First-principles data

When the process CoOI(g) + e⁻ → CoI(g) + O⁺(g) + 2e⁻ is calculated with B2GP-PLYP-D3(BJ)//ωB97X-D3(BJ) (remark: not checked against measurements), the thermochemical reaction threshold ΔE(0 K) is 17.70 eV.
We ran B2GP-PLYP-D3(BJ)//ωB97X-D3(BJ) on the gas-phase dissociative electron attachment e⁻ + Nb(NEt2)2 → Nb(NEt2)⁻ + NEt2 (remark: not checked against measurements; spin-contaminated) and found that its thermochemical reaction threshold ΔE(0 K) is 3.37 eV.
When the gas-phase dissociative ionization e⁻ + Mo(NtBu)F → MoF + NtBu⁺ (rearranged) + 2 e⁻ is calculated with B2GP-PLYP-D3(BJ)//ωB97X-D3(BJ) (remark: not checked against measurements), the thermochemical reaction threshold ΔE(0 K) is 11.14 eV.
When the gas-phase electron-impact dissociative ionization Sb(NH2) + e⁻ → NH2⁺ + Sb + 2e⁻ is calculated with r2SCAN-D4//ωB97X-D3(BJ) (remark: not checked against measurements; a ground state's spin is unsure), the thermochemical reaction threshold ΔE(0 K) is 13.38 eV.
We ran PBE0-D3(BJ)//ωB97X-D3(BJ) on the gas-phase ion-pair process e⁻ + TeCl(NCO) → TeCl⁺ + NCO⁻ + e⁻ (remark: not checked against measurements) and found that its thermochemical reaction threshold ΔE(0 K) is 7.91 eV.
We ran B2GP-PLYP-D3(BJ)//ωB97X-D3(BJ) on the gas-phase dissociative ionization e⁻ + VO(OiPr)3 → VO(OiPr)2 + OiPr⁺ (rearranged) + 2 e⁻ (remark: not checked against measurements) and found that its thermochemical reaction threshold ΔE(0 K) is 9.85 eV.
We ran CCSD(T)//ωB97X-D3(BJ) on the reaction RuHF3(g) + e⁻ → RuF3⁺(g) + H⁻(g) + e⁻ (remark: not checked against measurements; a ground state's spin is unsure) and found that its thermochemical reaction threshold ΔE(0 K) is 12.29 eV.
We ran B2GP-PLYP-D3(BJ)//ωB97X-D3(BJ) on the gas-phase dissociative ionization e⁻ + MoOCl(OiPr) → MoOCl⁺ + OiPr + 2 e⁻ (remark: not checked against measurements) and found that its thermochemical reaction threshold ΔE(0 K) is 12.57 eV.
We ran CCSD(T)//ωB97X-D3(BJ) on the gas-phase dissociative ionization e⁻ + GaMe(NMe3) → GaMe + NMe3⁺ + 2 e⁻ (remark: not checked against measurements) and found that its thermochemical reaction threshold ΔE(0 K) is 8.32 eV.
We ran PBE0-D3(BJ)//ωB97X-D3(BJ) on the gas-phase dissociative electron attachment e⁻ + EtCHO → C2H5 + HCO⁻ (parent molecule: propanal) (remark: not checked against measurements) and found that its thermochemical reaction threshold ΔE(0 K) is 3.25 eV.
When the gas-phase dissociative electron attachment e⁻ + InMe2(iBu) → InMe(iBu) + CH3⁻ is calculated with r2SCAN-D4//ωB97X-D3(BJ) (remark: not checked against measurements), the thermochemical reaction threshold ΔE(0 K) is 2.56 eV.
When the gas-phase ion-pair formation e⁻ + Ru(Me-amd)2(CO)2 → Ru(Me-amd)(CO)2⁺ + Me-amd⁻ + e⁻ (Me-amd: N,N'-dimethylacetamidinato) is calculated with PBE0-D3(BJ)//ωB97X-D3(BJ) (remark: not checked against measurements; a ground state's spin is unsure), the thermochemical reaction threshold ΔE(0 K) is 8.46 eV.